Simulation summary

Ga2GeTe (I-42d) by GGA-PBE → volume 27.7 Å³/atom
V₄GaC₃ (P6₃/mmc, no. 194) by r²SCAN → bulk modulus 237 GPa
LiPbLuO4 (Cc) by r²SCAN → volume 12.1 Å³/atom
K2RuH6 (Fm-3m) by r²SCAN → theoretical least direct gap 0.91 eV
B2O3 (Pc) by r²SCAN → density 1.92 g/cm³, energy above competing phases 27 meV/atom, cohesive energy 6.70 eV/atom; vs experiment: B2O3 (amorphous): density 1.85 g/cm³ (annealed glass); B2O3 (phase not stated): cohesive energy 3145.7 kJ/mol (298.15 K, enthalpy of atomisation at 298 K)
LaAuPb (P6₃/mmc, no. 194) by r²SCAN → density 10.82 g/cm³, energy above competing phases 101 meV/atom, cohesive energy 4.17 eV/atom, states at Fermi level 0.18 per eV per atom
K₂HgTe₂ (Ibam, no. 72) by GGA-PBE → theoretical least direct gap 1.30 eV
Na₂NiTcO₄ (P2/c, no. 13) by r²SCAN+U → volume 10.7 Å³/atom
NaCdSb (Pnma) by GGA-PBE → density 5.13 g/cm³, energy above competing phases -81 meV/atom, cohesive energy 1.85 eV/atom, states at Fermi level 0.007 per eV per atom
zinc blende MgSe (F4̄3m, no. 216) by HSE06+D3 → volume 25.3 Å³/atom
LiBaBi (P6₃/mmc, no. 194) by GGA-PBE → volume 33.8 Å³/atom
CsThPaSe5 (Amm2) by r²SCAN+rVV10 → net moment 0.00 μB/atom
Na₂CdSe₂ (Ibam, no. 72) by r²SCAN → energy of formation -1.05 eV/atom
H₂O₂ (P4₁2₁2, no. 92) by r²SCAN+rVV10 → theoretical least direct gap 5.42 eV
BaMg₂F₆ (Fm3̄m, no. 225) by r²SCAN → energy of formation -3.93 eV/atom
PbBrF (P4/nmm) by r²SCAN → electronic permittivity by r2SCAN 4.95
LiHfPtZn (F4̄3m, no. 216) by r²SCAN → volume 15.6 Å³/atom
RbFeSi₂O₆ (P1, no. 1) by r²SCAN+U → energy of formation -2.63 eV/atom
CsKSnTe₃ (Cmcm, no. 63) by GGA-PBE → theoretical least direct gap 0.05 eV
MgBe₂N₂ (P3̄m1, no. 164) by r²SCAN → net moment 0.00 μB/atom
BaMn2SbO6 (P1) by HSE → theoretical band gap 1.97 eV
U₃IrHg₅ (P6̄2m, no. 189) by GGA-PBE → volume 22.6 Å³/atom
Ba₄ZnTiOs₂O₁₂ (P4/mmm, no. 123) by r²SCAN → energy of formation -2.45 eV/atom
BeB₂O₄ (I4̄2d, no. 122) by r²SCAN → volume 6.5 Å³/atom